## Zr2Fe3Si (space group P63/mmc), (0001) surface, ending in half a plane of Si over Zr
r2SCAN results
outward relaxation of surface Si atoms relative to the slab center: -0.08 Å

## (010)-oriented Ti2ZnGa3 surface (space group Cmmm), top layer Ga, then Ti
r2SCAN results
outward relaxation of surface Ga atoms relative to the slab center: 0.05 Å

## (001)-oriented YPdGa surface (space group Pnma), top layer Y, then Pd
r2SCAN results
outward relaxation of surface Y atoms relative to the slab center: -0.26 Å

## (011)-oriented Ba3Al2Sn2 surface (space group Immm), top layer a half layer of Ba, then Ba and Sn
r2SCAN results
outward relaxation of surface Ba atoms relative to the slab center: -0.30 Å

## (111)-oriented Sr8Rh5 surface (space group Pm-3m), top layer a half layer of Rh, then 4 Sr
r2SCAN results
outward relaxation of surface Rh atoms relative to the slab center: -0.97 Å

## Sr5(AsO4)3F (space group P63/m), (10-11) surface, ending in half a plane of O over Sr, O, half a plane of O and SrAsO
r2SCAN results
outward relaxation of surface O atoms relative to the slab center: -0.06 Å

## (010)-oriented orthorhombic CsPbBr3 surface, top layer a half layer of Pb, then Br
r2SCAN+rVV10 results
outward relaxation of surface Pb atoms relative to the slab center: -0.12 Å

## (10-17)-oriented Ba2La2NiTe2O12 surface (space group R-3), top layer a half layer of O, then O
r2SCAN+U results
outward relaxation of surface O atoms relative to the slab center: -0.18 Å

## (11-22)-oriented SrCoRuO6 surface (space group P312), top layer O, then 2 O
r2SCAN+U results
outward relaxation of surface O atoms relative to the slab center: -0.11 Å

## K(H2SO4)(HSO4) (space group P21/c), (011) facet, top layer H, then 2 O and H
r2SCAN results
outward relaxation of surface H atoms relative to the slab center: -0.02 Å

## sillimanite (Al2SiO5) (space group Pnma), (001) surface, ending in AlSiO2 over 2 O
r2SCAN results
outward relaxation of surface Al atoms relative to the slab center: -0.75 Å
outward relaxation of surface Si atoms relative to the slab center: -0.93 Å

## Y9Al3O2 (space group P-3m1), (0001) surface, ending in Y3Al over O
r2SCAN results
outward relaxation of surface Y atoms relative to the slab center: 0.06 Å
outward relaxation of surface Al atoms relative to the slab center: -0.19 Å

## (110)-oriented LaMgB3O7 surface (space group Cmme), top layer a half layer of BO, then O
r2SCAN results
outward relaxation of surface O atoms relative to the slab center: -0.96 Å
outward relaxation of surface B atoms relative to the slab center: -0.09 Å

## Ca3AlO (space group Pm-3m), (110) surface, ending in half a plane of Ca over CaAlO
r2SCAN results
outward relaxation of surface Ca atoms relative to the slab center: -0.33 Å

## (20-1)-oriented In2Te5 surface (space group C2/m), top layer Te, then Te and In
r2SCAN+rVV10 results
outward relaxation of surface Te atoms relative to the slab center: 0.00 Å

## (10-11)-oriented NiAs-type CrSb surface, top layer a half layer of Cr, then Sb
r2SCAN results
outward relaxation of surface Cr atoms relative to the slab center: -0.26 Å

## (010)-oriented La2Mo2O7 surface (space group Pnnm), top layer O, then La, O and MoO
r2SCAN results
outward relaxation of surface O atoms relative to the slab center: -0.03 Å

## (10-17)-oriented NaNbN2 surface (space group R-3m), top layer a half layer of Na, then N
r2SCAN results
outward relaxation of surface Na atoms relative to the slab center: 0.22 Å

## (001)-oriented MnCo3Ga2 surface (space group Cmmm), top layer a half layer of Co, then MnGa2
r2SCAN results
outward relaxation of surface Co atoms relative to the slab center: -0.05 Å

## (103)-oriented ZrNb2C3 surface (space group Immm), top layer ZrNb2C3, then ZrNb2C3
r2SCAN results
outward relaxation of surface C atoms relative to the slab center: 0.00 Å
outward relaxation of surface Nb atoms relative to the slab center: -0.17 Å
outward relaxation of surface Zr atoms relative to the slab center: -0.01 Å

## Ca2MgMoO6 (space group P21/c), (010) surface, ending in O over O
r2SCAN results
outward relaxation of surface O atoms relative to the slab center: -0.09 Å

## cubic Cs3Sb (space group Fm-3m), (100) surface, ending in half a plane of Cs over CsSb
r2SCAN+rVV10 results
remark: The ionisation energy lies outside the usual range, so it may be wrong
outward relaxation of surface Cs atoms relative to the slab center: -0.06 Å

## (010)-oriented Ca2Zn3Ga surface (space group Cm), top layer Ca2Zn3Ga, then Ca2Zn3Ga
r2SCAN results
outward relaxation of surface Ca atoms relative to the slab center: 0.04 Å
outward relaxation of surface Zn atoms relative to the slab center: -0.03 Å
outward relaxation of surface Ga atoms relative to the slab center: 0.08 Å

## (100)-oriented A15 Nb3Rh surface, top layer a half layer of Nb, then Nb2Rh
r2SCAN results
outward relaxation of surface Nb atoms relative to the slab center: -0.20 Å

## (010)-oriented Tl2PbGeS4 surface (space group P21/c), top layer Tl, then S, 2 S (out of GeS2), Ge (out of GeS2), TlPb, S, S, TlPb, Tl, S, GeS2 and GeS2
r2SCAN+rVV10 results
outward relaxation of surface Tl atoms relative to the slab center: -0.12 Å

## (010)-oriented Mn3As surface (space group Cmcm), top layer Mn, then As
r2SCAN results
outward relaxation of surface Mn atoms relative to the slab center: -0.17 Å

## Y-124 (Ba2YCu4O8), (110) facet, top layer CuO, then O
r2SCAN results
outward relaxation of surface Cu atoms relative to the slab center: -0.10 Å
outward relaxation of surface O atoms relative to the slab center: -0.15 Å

## (110)-oriented Ti8C2N3 surface (space group C2/m), top layer 2 Ti, then CN
r2SCAN results
outward relaxation of surface Ti atoms relative to the slab center: -0.17 Å

## (001)-oriented YRu2P2 surface (space group I4/mmm), top layer a half layer of Y, then P
r2SCAN results
outward relaxation of surface Y atoms relative to the slab center: -0.29 Å

## HfNb3O6 (space group R-3), (11-20) surface, ending in O over O (out of NbO2), NbO (out of NbO2) and NbO
r2SCAN results
outward relaxation of surface O atoms relative to the slab center: -0.12 Å

## HoPt2Si (space group Pnma), (101) surface, ending in Ho over Ho and Pt2Si
r2SCAN results
outward relaxation of surface Ho atoms relative to the slab center: -0.15 Å

## La2Zr2O7 (space group Fd-3m), (211) surface, ending in half a plane of LaZr over 2 O
r2SCAN results
outward relaxation of surface Zr atoms relative to the slab center: -0.17 Å
outward relaxation of surface La atoms relative to the slab center: -0.10 Å